Simulation summary

triclinic Al3Ga3In2Sb8 [P1], arsenic substitutional on antimony (site 6 of 8), substitution level 1/16 / DFT-LDA (remark: doubtful: it includes the strain energy of another functional's geometry) / substitution energy: -0.16 eV
monoclinic Br9CsHf2 [P2/c], selenium substitutional on bromine (site 2 of 5), substitution level 1/36 / DFT (PBEsol) / substitution energy: 2.48 eV
chalcopyrite AgAlS2 [I-42d], Sn substituting for Ag, 1 in 8 / MACE-MPA-0+D3(BJ) (machine-learned potential) / substitution energy: 0.91 eV
La2Cr2C3 [C2/m], Mo substituting for Cr, 1 in 8 / DFT (PBEsol) / substitution energy: 0.23 eV
trigonal Cd8SeTe7 [P3m1], phosphorus substitutional on selenium, substitution level 1/4 / HSE06 hybrid DFT (remark: doubtful: it includes the strain energy of another functional's geometry) / substitution energy: 2.53 eV
monoclinic CaLa2NSn [P2/m], phosphorus substitutional on nitrogen, substitution level 1/6 / r2SCAN meta-GGA (remark: doubtful) / substitution energy: 1.19 eV
hexagonal Bi2O9Si3 [P6_3/m], ruthenium substitutional on bismuth, substitution level 1/4 / DFT (PBEsol) / substitution energy: 4.11 eV
L12 Al3Ti [Pm-3m], tin substitutional on aluminum, substitution level 1/24 / HSE06 hybrid DFT (remark: doubtful) / substitution energy: 1.26 eV
monoclinic As2Nb [C2/m], lithium substitutional on arsenic (8-fold site), substitution level 1/24 / MACE-MPA-0 (machine-learned potential) / substitution energy: 1.59 eV
tetragonal CdP2Si [I-42d], germanium substitutional on silicon, substitution level 1/8 / r2SCAN meta-GGA / substitution energy: 0.49 eV
orthorhombic In3N6Sc2Y [Pmm2], germanium substitutional on indium (site 1 of 3), substitution level 1/6 / r2SCAN meta-GGA / substitution energy: 1.68 eV
orthorhombic Cu5PdY6 [Cmmm], platinum substitutional on copper (site 2 of 3), substitution level 1/15 / PET-OMat-S (machine-learned potential) / substitution energy: -1.99 eV
monoclinic As2Ga5InP4 [Cm], zinc substitutional on gallium (site 4 of 5), substitution level 1/15 / r2SCAN meta-GGA / substitution energy: 0.86 eV
Al3P2Sb [P3m1], S substituting for P (site 1 of 2), 1 in 18 / PET-MAD-S 1.6 (machine-learned potential) / substitution energy: -0.22 eV
monoclinic Al3In2P5 [Cm], zinc substitutional on aluminum (site 2 of 3), substitution level 1/9 / r2SCAN meta-GGA / substitution energy: 1.64 eV
orthorhombic CuHfScSe4 [Imma], silver substitutional on copper, substitution level 1/4 / PET-OMat-S (machine-learned potential) / substitution energy: 0.13 eV
C15 Co2Nb [Fd-3m], tin substitutional on cobalt, substitution level 1/16 / DFT (PBEsol) / substitution energy: 0.57 eV
ThSi2-type Si2Y, strontium substitutional on yttrium, substitution level 1/10 / r2SCAN meta-GGA / substitution energy: 0.82 eV
Sn5Ge6Si5 [P1], Al substituting for Ge (site 5 of 6), 1 in 12 / r2SCAN+SOC (remark: doubtful: it includes the strain energy of another functional's geometry) / substitution energy: 0.02 eV
orthorhombic Cd2Mg2S5Zn [Imm2], tellurium substitutional on sulfur (site 5 of 5), substitution level 1/15 / DFT (PBEsol) / substitution energy: 1.18 eV
tetragonal CaLa5S8 [I-4], zirconium substitutional on lanthanum (site 1 of 2), substitution level 1/10 / DFT (PBEsol) / substitution energy: 2.12 eV
hexagonal Al2RhZr6 [P-62m], germanium substitutional on aluminum, substitution level 1/6 / SevenNet-l3i5 (machine-learned potential) / substitution energy: -1.16 eV
orthorhombic NiSi [Pmmn], indium substitutional on silicon, substitution level 1/16 / r2SCAN+SOC (remark: doubtful: it includes the strain energy of another functional's geometry) / substitution energy: 1.52 eV
hexagonal LiNbO2 [P6_3/mmc], ruthenium substitutional on niobium, substitution level 1/8 / r2SCAN+D3(BJ)-ATM / substitution energy: 5.47 eV
orthorhombic AlLaO6Ru2 [Pmn2_1], yttrium substitutional on lanthanum, substitution level 1/4 / DFT (PBEsol) / substitution energy: -0.24 eV
cubic Al2CuRh [Fm-3m], lead substitutional on aluminum, substitution level 1/16 / MS-B86bl (remark: doubtful: it includes the strain energy of another functional's geometry) / substitution energy: 2.91 eV
monoclinic Ca2Pt2Sn [C2/m], indium substitutional on tin, substitution level 1/6 / rMS-RPBEl (remark: doubtful: it includes the strain energy of another functional's geometry) / substitution energy: 0.40 eV
Mg2Si [Pnma], Sn substituting for Mg (12-fold site), 1 in 16 / DFT (PBEsol) / substitution energy: 0.62 eV
monoclinic Pt4S4SeTe3 [Cm], bromine substitutional on sulfur (site 1 of 3), substitution level 1/12 / optB88-vdW (remark: doubtful: it includes the strain energy of another functional's geometry) / substitution energy: 0.53 eV
rhombohedral Cu3Se3Y [R-3], magnesium substitutional on copper, substitution level 1/12 / r2SCAN meta-GGA / substitution energy: -0.17 eV
HgZn2Te3 [Pm], Al substituting for Zn (site 4 of 4), 1 in 8 / PBEsol+D3 (remark: doubtful: it includes the strain energy of another functional's geometry) / substitution energy: 0.38 eV
hexagonal HfRh6Si4 [P-6m2], iridium substitutional on rhodium (5-fold site), substitution level 1/18 / HSE06 hybrid DFT / substitution energy: 0.34 eV